Simulation summary

Task: estimate the DFT-PBEsol result for Cd2MgTe3 (P3m1) ((0001) in-plane biaxial strain of -1%) (remark: without LO-TO splitting).
Answer: highest phonon wavenumber at q = 0 (without LO–TO splitting) 260 cm⁻¹

Task: estimate the DFT-PBEsol result for ordered Mg0.5Zn0.5O (R-3m) ((0001) in-plane biaxial strain of +0.8%).
Answer: strain energy Es 1.200 meV/atom and average in-plane stress (σxx + σyy)/2 (tensile > 0) 2.800 GPa

Q: What does DFT (LDA) give for a 2D form of MoSTe (ε_biax = -1.5% in plane) (remark: doubtful)?
A: The ionization potential (IP) is 4.60 eV.

Q: What does rigid-ion Morse (force field) give for TiSi2O6 (C222) ((001) in-plane biaxial strain of +3%)?
A: The V/N is 15.8 Å³/atom.